Simulation summary

crystal  space group  method  average Bader charge of Pd [e]  average Bader charge of Pt [e]  average Bader charge of Bi [e]
rhombohedral Pd2PtBi4  R-3m  DFT-r2SCAN  -0.44  -0.79  0.42